When a SnPb2SSe2(010) slab [Imm2] (12.0 Å thick layer) is calculated with hybrid DFT (HSE06), the ionization potential is 4.66 eV.

We ran DFT (r2SCAN) on BiSn4In10 [I4/m] and found that its density of states within about 0.4 eV of the Fermi level is 0.399 states/eV per atom.

When a neutral titanium-site vacancy (site 2 of 2) in TiZrMgO5 [Cm] (cell size N_atoms = 48) is calculated with r2SCAN+D3(BJ) (remark: doubtful), the calculated widest gap near the Fermi level is 2.135 eV.

When a neutral calcium-site vacancy in Ca3GeN3 [R-3] (28-site supercell, all Δμ = 0 relative to the elemental phases) is calculated with hybrid DFT (HSE06), the formation energy is 3.33 eV.

We ran vdW-DF2 on a neutral arsenic-site vacancy (next to 4 Al) in ordered In0.25Al0.75P0.5As0.5 [P3m1] (cell size N_atoms = 32) and found that its calculated gap between filled and empty levels is 0.000 eV.

We ran MACE-MPA-0 (machine-learned potential) on a Cd3S2Te(100) slab [Imm2] (8.5 Å thick layer) and found that its surface energy is 0.22 J/m2.

When HgSb2S2Cl2 [C2/m] is calculated with DFT (PBEsol), the electron effective mass is 0.21 m_e.

We ran rVV10 on a sheet of GeBiGaTe4 [C2/m] (2 monolayers) (remark: doubtful: the cells may differ in a second way, such as a distortion that only some of them made, so their differences needn't come from the stated change) and found that its cleavage energy is 0.12 J/m2.

We ran DFT (r2SCAN) on Ni3Si4 [C2/m] and found that its lattice constant a is 10.78 Å, its lattice constant b is 3.612 Å, its lattice constant c is 4.638 Å, its density is 5.477 g/cm³, its mean distance to the nearest neighbour is 2.305 Å and its β of the conventional cell is 104.3 °.

When Hf2ScRh2In3 [Ama2] is calculated with DFT (r2SCAN), the density is 10.07 g/cm³, the mean distance to the nearest neighbour is 2.810 Å, the lattice constant a is 6.594 Å, the lattice constant b is 12.79 Å, the lattice constant c is 7.447 Å and the mean distance from Hf to its 12 nearest neighbours is 3.036 Å.

When the (11-20) surface of CoAu3Al6 [P3m1] (6.3 Å film) is calculated with DFT (r2SCAN), the mean distance to the nearest neighbour is 2.494 Å, the distance between the film's outermost nuclei is 4.607 Å and the shortest distance between two atoms is 2.341 Å.

We ran hybrid DFT (HSE06) on a Hf2ScCaN4(110) slab [Imma] (9.1 Å thick layer) and found that its calculated band gap is 0.00 eV.

We ran hybrid DFT (HSE06) on NaHF2 [Pnnm] and found that its calculated widest gap near the Fermi level is 9.562 eV and its calculated gap between filled and empty levels is 9.562 eV.

When a CuPtSrAs2(100) slab [P4/nmm] (4.3 Å thick layer) is calculated with hybrid DFT (HSE06) (remark: doubtful: it includes the strain energy of another functional's geometry), the surface energy is 0.74 J/m2.

We ran r2SCAN+SOC on Ni substituting for Cu in IrCuZn6 [Pmm2] (1 in 4) and found that its density of states within about 0.4 eV of the Fermi level is 0.291 states/eV per atom.

When a neutral copper-site vacancy (site 1 of 2) in Cu3Y2Si [Fmmm] (cell size N_atoms = 36) is calculated with DFT (r2SCAN), the density of states within about 0.4 eV of the Fermi level is 0.565 states/eV per atom.

We ran rVV10 on SnMnS4 [P2/m] (remark: without LO-TO splitting) and found that its highest zone-center phonon is 319 cm-1.

When ordered CaLi4As0.5P1.5 [Pm] is calculated with LMBJ, the calculated band gap is 1.78 eV.

We ran hybrid DFT (HSE06) on an In3Pt2Y2(001) slab [C2/m] (13.6 Å thick layer) and found that its calculated band gap is 0.00 eV.

When a L12 Ni3Pt(311) slab [Pm-3m] (6.5 Å thick layer) is calculated with WC, the density of states within about 0.2 eV of the Fermi level is 1.584 states/eV per atom, the spin polarisation near the Fermi level is -72.44 % and the largest spin moment on one atom is 0.824 μB.

We ran DFT (PBEsol) on a ZnIr2Sc3(110) slab [P4/mmm] (6.7 Å thick layer) and found that its work function is 3.92 eV.

We ran hybrid DFT (HSE06) on a neutral cadmium-site vacancy in CdBeSe2 [I-42d] (32-site supercell, all Δμ = 0 relative to the elemental phases) (remark: doubtful: it includes the strain energy of another functional's geometry) and found that its formation energy is 3.52 eV.

We ran DFT (PBEsol) on substitutional yttrium on the scandium site in ScK3Cl6 [R-3] (1 in every 4 substituted) and found that its substitution energy is -0.62 eV.

When the (010) surface of AuAlS2 [P2/c] (3.5 Å film) is calculated with hybrid DFT (HSE06), the electron affinity is 3.11 eV.

We ran hybrid DFT (HSE06) on a Sc2Te3(010) slab [C2/c] (18.3 Å thick layer) and found that its calculated band gap is 0.98 eV.

When As2Se5 [Fdd2] is calculated with DFT (PBEsol), the lattice constant a is 11.75 Å, the lattice constant b is 29.70 Å and the lattice constant c is 5.895 Å.

When the (110) surface of VMnRuCo [F-43m] (6.2 Å film) is calculated with DFT (r2SCAN) (remark: doubtful), the density of states within about 0.2 eV of the Fermi level is 0.804 states/eV per atom, the spin polarisation near the Fermi level is -28.73 % and the largest spin moment on one atom is 4.009 μB.

When a CoRu2(11-20) slab [P-6m2] (4.0 Å thick layer) is calculated with DFT (PBEsol), the work function is 4.48 eV.

We ran MACE-MPA-0 (machine-learned potential) on a neutral nitrogen-site vacancy in NbTi3N [Pm-3m] (35-site supercell, all Δμ = 0 relative to the elemental phases) and found that its formation energy is 3.92 eV.

We ran rVV10 on TaOI2 [C2/m] (remark: doubtful) and found that its hole mass (harmonic mean over directions) is 1.786 m_e.

We ran DFT (PBEsol) on substitutional copper on the tungsten site (next to 8 W) in W3Fe [Fm-3m] (1 in every 24 substituted) and found that its density of states within about 0.4 eV of the Fermi level is 0.739 states/eV per atom, its spin polarisation near the Fermi level is 27.32 %, its net spin moment of the cell is 14.47 μB and its largest spin moment on one atom is 1.850 μB.

We ran r2SCAN+rVV10 on an InBiO3(001) slab [Pnma] (5.6 Å thick layer) and found that its surface energy is 0.76 J/m2.